Computed values

Cs$_3$Ba$_2$NpS$_6$ (cesium barium neptunium sulfide) (No. 12) was studied in HSE06 hybrid DFT, where its calculated E$_{gap}$ equals 1.81 eV.
Ag$_2$ZnIn$_2$S$_5$ (silver zinc indium sulfide) (No. 8) was studied in HSE06 hybrid DFT, where its calculated E$_{gap}$ equals 1.24 eV.
Within r2SCAN+U, Sr$_3$CrNb$_2$O$_9$ (strontium chromium niobium oxide) (No. 164) is found to have a G of 102 GPa, a Young's modulus E of 257 GPa, a lateral contraction ratio ν of 0.26, a ρ of 5.68 g/cm3, a hydrostatic bulk modulus of 181 GPa and a universal elastic anisotropy (A$_U$) of 0.16.
La8As3PTe4 (R-3m) was studied in r2SCAN+rVV10, where its tellurium 5p band centre (filled states only, Fermi level at zero) equals -3.60 eV.
RbTmZnTe3 (Cmcm) was studied in r2SCAN+rVV10 shifted to the HSE06 gap, where its refractive index extrapolated to infinite wavelength equals 2.55, its high-frequency relative permittivity equals 6.48, its index of refraction n for 589 nm light equals 2.81, its birefringence Δn at long wavelengths equals 0.170, its Δn(589 nm) equals 0.294 and its photon energy hν at the 1 per micron onset of direct absorption equals 2.34 eV.
Rb$_2$Ce$_2$ZrSe$_6$ (rubidium cerium zirconium selenide) (No. 12) was studied in r2SCAN+rVV10, where its minimum zirconium–selenium bond distance d$_{min}$ equals 2.72 Å, its minimum cerium–selenium bond distance d$_{min}$ equals 2.97 Å and its minimum rubidium–selenium bond distance d$_{min}$ equals 3.41 Å.
Within r2SCAN meta-GGA, VMo2S4 (C2/c) is found to have a m$_e$* (16° from a*) of 2.0 m0, an electron effective mass along b of 2.6 m0 and an effective electron mass at 16° to the c direction of 5.5 m0.
Within r2SCAN+U+rVV10, Bi$_2$NiF$_8$ (bismuth nickel fluoride) (No. 12) is found to have a m*$_e$ (∥ layers) of 19 m0, a density of states effective mass for electrons of 15 m0, a conduction band effective density of states N$_c$ at 300 K of 1.4e+21 cm^-3, an energy separation to the next conduction band of the same spin of 0.04 eV, an effective mass of a hole (m*$_h$) of 6.6 m0 and an effective mass of holes within the layers of 4.8 m0.
Within r2SCAN+U, TlNiCl$_3$ (thallium nickel chloride) (No. 194) is found to have a magnetic moment per atom of 0.00 μB per atom.
the Zn-In compound ZnIn$_2$ (No. 225) was studied in r2SCAN meta-GGA, where its free-carrier plasma energy without interband screening equals 8.59 eV, its energy of the lowest plasmon mode equals 11.20 eV, its negative of the ratio of the real to the imaginary part of the permittivity at 633 nm equals 1.9, its solar absorptance of an opaque sample equals 18 %, its T$_{lum}$ (film thickness 10 nm) equals 18 % and its avg. Im ε$_{inter}$ for λ from 800 to 2500 nm equals 40.
Within r2SCAN meta-GGA, the Ba-Rh-Pd-Ga compound Ba$_2$RhPdGa$_6$ (No. 166) is found to have a calculated E$_{gap}$ of 0.00 eV.
Ba$_2$LaUS$_6$ (barium lanthanum uranium sulfide) (No. 14) was studied in HSE06 hybrid DFT, where its calculated minimum direct band gap equals 2.75 eV.